First-principles data

MoBiSbSe5 [R3m] | r2SCAN+rVV10 | formation energy per atom: -0.3 eV atom⁻¹